Computed values

the aqueous cleavage of the Si-P bond of SiH2(OH)-PH2 (a cluster model of phosphorus-doped silicon) by HF, 3 further explicit waters, etchant at 1 mol/L, associative path; ωB97M-V/C-PCM//B3LYP-D4 (remark: this method missed its lab check; in ωB97M-V/SMD it lies below a neighboring minimum, so is no barrier from that side); G_rel of transition state 2 (H transfer and Si–P bond rupture, 25 °C, zero at the isolated reactants) 53.4 kJ/mol